First-principles data

Q: What does r2SCAN+D3(BJ) give for Mg5Zn (space group R32) (remark: doubtful)?
A: The density of electronic states g(E) within roughly 0.4 eV on either side of the Fermi level is 0.296 states/eV per atom.

Q: What does HLE17 give for neutral N at an interstitial site in tetragonal ZrTa2Nb3 (space group P4/mmm) (24-atom cell)?
A: The density of electronic states g(E) within roughly 0.4 eV on either side of the Fermi level is 1.342 states/eV per atom.

Task: estimate the optB88-vdW result for tetragonal AuInSn (space group P42/mmc).
Answer: density of electronic states g(E) within roughly 0.4 eV on either side of the Fermi level 0.371 states/eV per atom

Task: estimate the optPBE-vdW result for Au on the Mg site in tetragonal Ba2MgAg7 (space group P-4m2) (1 in 4).
Answer: density of electronic states g(E) within roughly 0.4 eV on either side of the Fermi level 0.373 states/eV per atom

Q: What does PBEsol give for O on the N site in orthorhombic Hf2ZrN (space group Cmmm) (1 in 9)?
A: The density of electronic states g(E) within roughly 0.4 eV on either side of the Fermi level is 0.510 states/eV per atom.

Q: What does mBEEF give for Pb substituting for Pt in Pt (space group Fm-3m) (1 in 27)?
A: The density of electronic states g(E) within roughly 0.4 eV on either side of the Fermi level is 1.271 states/eV per atom.

Q: What does PBEsol give for a neutral Hf-on-Pt antisite defect (site 2 of 2) in orthorhombic ScHfPt4Si2 (space group Amm2) (32-atom cell)?
A: The density of electronic states g(E) within roughly 0.4 eV on either side of the Fermi level is 0.385 states/eV per atom.

Q: What does PBEsol give for Sc8Si4CN (space group Cmmm)?
A: The density of electronic states g(E) within roughly 0.4 eV on either side of the Fermi level is 0.534 states/eV per atom and the E_mix (ref. Sc4Si2N and Sc4Si2C, both I4/mmm) is -1.181 meV per atom.

Task: estimate the r2SCAN+D3(BJ) result for trigonal Ti3S5Te (space group P31m).
Answer: density of electronic states g(E) within roughly 0.4 eV on either side of the Fermi level 0.243 states/eV per atom

Q: What does MS-PBEl give for a neutral Ga-on-Hf antisite defect (site 2 of 2) in hexagonal Hf4GaAsN2 (space group P-6m2) (32-atom cell)?
A: The density of electronic states g(E) within roughly 0.4 eV on either side of the Fermi level is 0.324 states/eV per atom.

Q: What does PBEsol give for Ge substituting for Al in V6MoAl (space group Pm-3) (1 in 4)?
A: The density of electronic states g(E) within roughly 0.4 eV on either side of the Fermi level is 1.019 states/eV per atom.

Q: What does r2SCAN give for Nb on the Zr site in tetragonal Zr2WGe2 (space group P4/mbm) (1 in 12)?
A: The density of electronic states g(E) within roughly 0.4 eV on either side of the Fermi level is 0.348 states/eV per atom.

Task: estimate the r2SCAN result for As substituting for Ge in Cu2GeTe3 (space group Cm) (1 in 5) (remark: doubtful: the average over energy may be far from the value at the Fermi level itself, and can even change the other way).
Answer: density of electronic states g(E) within roughly 0.4 eV on either side of the Fermi level 0.248 states/eV per atom

Q: What does LDA give for a neutral Zn-on-La antisite in La2MnZnN (space group P4/mmm) (30-atom cell)?
A: The density of electronic states g(E) within roughly 0.4 eV on either side of the Fermi level is 0.706 states/eV per atom, the total spin magnetic moment of the cell is 0.001 μ_B and the largest local magnetic moment (spin contribution) is 3.306 μ_B.

Task: estimate the HSE06 result for Li on the Hf site (4-fold site) in tetragonal Hf3Ge2 (space group P4/mbm) (1 in 18).
Answer: density of electronic states g(E) within roughly 0.4 eV on either side of the Fermi level 0.410 states/eV per atom

Q: What does SG4 give for Ti2CF2 MXene?
A: The density of electronic states g(E) within roughly 0.4 eV on either side of the Fermi level is 0.328 states/eV per atom.

Task: estimate the mBEEF result for HfCrAlC (space group P-6m2).
Answer: density of electronic states g(E) within roughly 0.4 eV on either side of the Fermi level 0.349 states/eV per atom, spin polarisation in the vicinity of the Fermi level 7.20 % and largest local magnetic moment (spin contribution) 2.235 μ_B

Q: What does HSE06 give for Al on the Pt site in orthorhombic Y2Pt (space group Pnma) (1 in 8)?
A: The density of electronic states g(E) within roughly 0.4 eV on either side of the Fermi level is 0.742 states/eV per atom.

Task: estimate the N12 result for a neutral Hf-on-Cu antisite defect (site 2 of 2) in orthorhombic Hf2Cu3Ga (space group Fmmm) (36-atom cell).
Answer: density of electronic states g(E) within roughly 0.4 eV on either side of the Fermi level 0.696 states/eV per atom

Task: estimate the PBEsol result for a neutral vacancy on the Hf sublattice (site 3 of 3) in monoclinic Hf3TaNb3C7 (space group Cm) (42-atom cell).
Answer: density of electronic states g(E) within roughly 0.4 eV on either side of the Fermi level 0.267 states/eV per atom

Task: estimate the r2SCAN result for In on the Au site in tetragonal CuAuSn (space group I4/mmm) (1 in 10).
Answer: density of electronic states g(E) within roughly 0.4 eV on either side of the Fermi level 0.301 states/eV per atom

Q: What does PBEsol give for cubic AgCu2 (space group Fd-3m)?
A: The density of electronic states g(E) within roughly 0.4 eV on either side of the Fermi level is 0.297 states/eV per atom.

Q: What does PBEsol give for Au on the Rh site in tetragonal Ti2Rh (space group I4/mmm) (1 in 9)?
A: The density of electronic states g(E) within roughly 0.4 eV on either side of the Fermi level is 0.660 states/eV per atom.

Q: What does PBEsol give for a neutral Ne interstitial in AuAg2In (space group P4/mmm) (32-atom cell)?
A: The density of electronic states g(E) within roughly 0.4 eV on either side of the Fermi level is 0.296 states/eV per atom.